At the r2SCAN meta-GGA level, C2Re3W (space group No. 194) shows a formation energy of -0.1 eV per atom.

According to r2SCAN meta-GGA, the CsN2Nb(111) surface (space group No. 227) has a valence band maximum below the vacuum level of 2.6 eV.

According to r2SCAN meta-GGA, Y4MnN5 (space group Pmmn) has a volume of 14 Å³/atom.

According to r2SCAN meta-GGA, NiNb2N4 (space group C2/m) has a formation energy of -0.7 eV per atom.

According to r2SCAN meta-GGA, Al2Si (space group Cmcm) has a formation energy of 0.0 eV per atom.

According to HSE06 hybrid DFT, ordered Cs2Te0.5S0.5 (space group No. 119) has a calculated direct band gap of 1.74 eV.

At the r2SCAN+U+rVV10 level, Cr2O11Ru2 (space group No. 166) shows a magnetic moment of 0.0 μB/atom.

At the r2SCAN+rVV10 level, Al2Te5Ti (space group No. 12) (remark: the magnetic order is undecided) shows a max. atomic moment of 0.17 Bohr magnetons, a μ_0M_s of 0.00 T, an abs(P(EF)) of 0.00 % and an E(lowest non-FM order) − E(FM) of -1 meV per magnetic atom.

At the r2SCAN+rVV10 level, InO3Sb (space group No. 5) shows a calculated VBM–CBM gap of 2.3 eV.

At the r2SCAN+rVV10 level, CuPd2Rb2S4 (space group No. 6) shows a magnetic moment of 0.0 μB/atom.

At the r2SCAN meta-GGA level, LaRhSb (space group No. 62) shows an exothermicity of the N2 uptake reaction of 2.73 eV per molecule and a gravimetric N2 uptake in the first step of 1.3 %.

According to r2SCAN+U, vanadyl molybdate (space group No. 85) has a magnetic moment of 0.0 μB/atom.

In experiments on LiAlO2 (phase not stated), the density is 2.55 g/cm³. At the r2SCANh level, lithium metaaluminate (space group No. 122) shows a calculated direct band gap of 7.06 eV, a mass density of 2.74 g/cc and an energy above the convex hull of competing phases of 36 meV atom⁻¹.

According to r2SCAN+U, CoGaNbO6 (space group No. 19) has a formation energy of -1.9 eV per atom.

At the r2SCAN meta-GGA level, LaNdAl2O6 (space group I-42m) shows a formation energy of -3.6 eV per atom.

According to r2SCAN+rVV10, CuGaS4Zn2 (space group No. 82) (spin-unpolarized) has a mass density of 4.32 g/cc and a cohesive energy of the solid of 3.69 eV per atom.

At the r2SCAN meta-GGA level, O6PoZn3 (space group No. 146) shows a formation energy of -1.2 eV per atom.

According to r2SCAN meta-GGA, Co2NbSi (space group No. 225) has a magnetic moment of 0.7 μB/atom.

At the r2SCAN meta-GGA level, the BaGe3Ir(112) surface (space group No. 107) shows a surface energy γ of 0.9 J/m2.

At the r2SCAN+rVV10 level, AgCo2InTe6 (space group No. 166) shows a formation energy of -0.1 eV per atom.

At the r2SCAN meta-GGA level, Ca2S4Sn (space group No. 122) shows a r2SCAN-calculated ε_inf of 4.31.

In the lab, Th2Se3 (Pnma) shows a formation enthalpy of -936 kJ/mol, or -1.94 eV/atom (298 K, static bomb calorimetry). At the r2SCAN meta-GGA level, Th2Se3 (space group Pnma) shows a formation energy of -2.0 eV per atom.

According to HSE06 hybrid DFT, Na2Si2O5·10H2O (space group No. 5) has a calculated direct band gap of 6.44 eV.

According to r2SCAN meta-GGA, AsBaCo2P (space group No. 107) has a volume of 19 Å³/atom.